DFT results

When tetragonal Nb2Cu in I4/mcm is calculated with DFT (PBEsol), the calculated Eg is 0.0 eV.